Calculations on SrNb4O6 (P4/mmm) with r²SCAN yield a density of states at the Fermi level of 0.21 per eV per atom.
Calculations on Y3Mg3RhPtCu (P-6) with r²SCAN yield a density of states at the Fermi level of 0.76 per eV per atom.
With r²SCAN, we obtain for MnFeAl2 (Pmm2) a density of states at the Fermi level of 0.45 per eV per atom.
With r2SCAN+rVV10, we obtain for Y8Si3PTe4 (R-3m) a density of states at the Fermi level of 0.18 per eV per atom.
Calculations on ScRhIn (P-62m) with r²SCAN yield a density of states at the Fermi level of 0.63 per eV per atom.
Calculations on YHfGe (I4/mmm) with r²SCAN yield a density of states at the Fermi level of 0.66 per eV per atom.
With r²SCAN, we obtain for Li5Ni3N3 (P-62m) a density of states at the Fermi level of 0.30 per eV per atom.
Calculations on Sr2PtZn (Amm2) with r²SCAN yield a density of states at the Fermi level of 0.51 per eV per atom.
Calculations on MnRuP (P21/c) with r²SCAN yield a density of states at the Fermi level of 0.61 per eV per atom.
With r²SCAN, we obtain for Fe6GaGe (P4/mmm) a density of states at the Fermi level of 0.45 per eV per atom.
With r²SCAN, we obtain for Hf4IrBi2 (I4/mcm) a density of states at the Fermi level of 0.37 per eV per atom.
With r²SCAN, we obtain for Sc3Ru2 (I4/mmm) a density of states at the Fermi level of 0.48 per eV per atom.
With r²SCAN, we obtain for ScNiIn (Pmma) a density of states at the Fermi level of 0.74 per eV per atom.
Calculations on Ca3Cu2Al9 (Immm) with r²SCAN yield a density of states at the Fermi level of 0.32 per eV per atom.
Calculations on WMo15 (Cmmm) with r²SCAN yield a density of states at the Fermi level of 0.53 per eV per atom.
With r²SCAN, we obtain for Nb2VFe3 (R-3m) a density of states at the Fermi level of 0.62 per eV per atom.